Simulation summary

Q: What does optB88-vdW//rev-vdW-DF2 give for AlH2I(a) → AlH2(a) + I(a) on the Mo(110) facet (remark: this method puts whole depositions too far uphill; a bond is so stretched that an adsorbate may be little more than its pieces)?
A: The reaction energy (each species adsorbed separately) is -0.20 eV.

Q: What does r²SCAN+rVV10 give for the reaction Ru(dmbd)(CO)3 → Ru(dmbd)(CO)2* + CO* (Ru(dmbd)(CO)3 = tricarbonyl(2,3-dimethylbutadiene)ruthenium) at a full inhibitor layer of acetylacetone (enol) (bound by Hacac → C5H7O2* + ½ H2; 2.5 per nm²) on clean Ru(0001) (A = 1.57 nm² per cell) (remark: not checked against measurements; the inhibitors move aside, over an unknown barrier)?
A: The reaction energy (from the separated reactants to the adsorbed products) is -1.29 eV.

Q: What does rev-vdW-DF2//r²SCAN+rVV10 give for the reaction Si3H8(g) → Si3H7* + H* (dissociative adsorption) at neighbouring atoms of two dimers in one row (bare Si and bare Si) on clean Si(001) 2×1 (A = 2.36 nm² per surface cell) (remark: not checked against measurements; other bonds change too)?
A: The reaction energy (from the separated reactants to the product) is -3.50 eV.

Q: What does optB88-vdW//rev-vdW-DF2 give for the surface step Rh(CH2CHCH2)2* + O* → Rh(CH2CHCH2)* + CH2CH(CH2)O* on the (211) face of rhodium (remark: this method puts whole depositions too far uphill)?
A: The reaction energy (each species adsorbed separately) is 0.85 eV.

Q: What does optB88-vdW//r²SCAN+rVV10 give for the reaction [C5H7O2]* + WCl5 → Cl* + [C5H7O2]WCl4* at a full inhibitor layer of acetylacetone (enol) (bound by Hacac → C5H7O2* + ½ H2; 3.4 per nm²) on bare TiN(100) surface (A = 1.78 nm² per cell) (remark: not checked against measurements; other bonds change too)?
A: The reaction energy (from the separated reactants to the adsorbed products) is -1.19 eV.

Q: What does rev-vdW-DF2//r²SCAN+rVV10 give for the reaction EtSH → SEt* + H* (by S-H scission; EtSH = ethanethiol) on clean Cu(111) (A = 0.88 nm² per cell) (remark: not checked against measurements)?
A: The reaction energy (from the separated reactants to the adsorbed products, with the surface annealed) is -1.29 eV.

Q: What does optB88-vdW//rev-vdW-DF2 give for chain-C6(ad) → CCCCC(ad) + C(ad) on iridium (211) (chain-C6: a chain of bare carbon atoms) (remark: not checked against measurements)?
A: The reaction energy (each species adsorbed separately) is -0.72 eV.

Task: estimate the rev-vdW-DF2 result for the reaction of adsorbed RuCl2(CO)3 with adsorbed Al to form adsorbed RuCl(CO)3 and adsorbed AlCl on the Al-terminated (100) facet of RuAl (remark: this method puts whole depositions too far uphill).
Answer: reaction energy (each species adsorbed separately) -0.67 eV

Q: What does rev-vdW-DF2//r²SCAN+rVV10 give for the reaction SiHSiH3(g) + H* → SiH2(SiH3)* (insertion in a surface bond) at a surface Ge atom next to Si on H-terminated Si(001)-(2×1) (A = 2.36 nm² per surface cell) (remark: not checked against measurements; a structure isn't fully relaxed)?
A: The reaction energy (from the separated reactants to the product) is -2.94 eV.

Task: estimate the rev-vdW-DF2//r²SCAN+rVV10 result for the reaction HfI4 → HfI3* + I* at a full inhibitor layer of trimethoxy(propyl)silane (bound by Si(nPr)(OMe)3 → SiC5H13O2* + CH2O* + ½ H2; 2.0 per nm²) on clean W(110) (A = 1.48 nm² per cell) (remark: not checked against measurements; the inhibitors move aside, over an unknown barrier).
Answer: reaction energy (from the separated reactants to the adsorbed products) -0.97 eV

Q: What does RPBE//r²SCAN+rVV10 give for the etch step (*N)2SiF2 + HCl(g) → (*N)SiClF2 + *NH (HCl breaking the Si-N back bond; once the site has reacted with 1 HF) on amorphous Si3N4 substrate covered with NH2 at 4.3 per nm² and NH at 4.3 per nm² (reacting Si: initial d(Si-F) = 1.59, 1.61 Å, d(Si-N) = 1.73, 1.75 Å, 1.73 Å bond broken, 1.16 nm² supercell) (remark: not checked against measurements; one patch of a glass that a learned potential made; one site of one small amorphous model; other bonds change too; the surface is metastable, as it has a lower form)?
A: The reaction energy (from the separated reactants to the product, at the best site found) is -0.47 eV.

Q: What does ωB97M-V//r²SCAN+rVV10 give for the reaction C3H9OSi* + H* → C3H10OSi at a full inhibitor layer of (dimethylamino)trimethylsilane (bound by SiMe3(NMe2) + H* → SiC3H9* + C2H7N; 2.5 per nm²) on α-cristobalite SiO2(101) with 4.9 single silanols per nm² (1.63 nm² cell) (remark: r2SCAN+rVV10 missed its lab check on layers' densities and losses)?
A: The reaction energy (to the separated products) is 5.31 eV.

Task: estimate the optB88-vdW//rev-vdW-DF2 result for the reaction Mo(N(CH3)2)3(NH3)* → Mo(N(CH3)2)2(NH3)* + N(CH3)2* on Mo/N-terminated β-Mo2N(001) (remark: this method puts whole depositions too far uphill).
Answer: reaction energy (each species adsorbed separately) -0.92 eV

Task: estimate the RPBE//rev-vdW-DF2 result for the carbon-depositing step CCCC* → CCC* + C* on mixed aluminum/nickel-terminated NiAl(110) (remark: not checked against measurements).
Answer: reaction energy (each species adsorbed separately) 0.17 eV

Task: estimate the rev-vdW-DF2 result for the reaction CHC* → CH* + C* on Si-terminated HfSi(210) (axes b < c < a) (remark: not checked against measurements; the surface itself rearranges).
Answer: reaction energy (each species adsorbed separately) 0.47 eV

Q: What does RPBE//rev-vdW-DF2 give for the reaction dmap* → CH3N(CH3)CH2C(CH3)O* + H* on Ni/Si-terminated NiSi(111) (dmap: 1-dimethylamino-2-propoxide) (remark: not checked against measurements)?
A: The reaction energy (each species adsorbed separately) is -0.06 eV.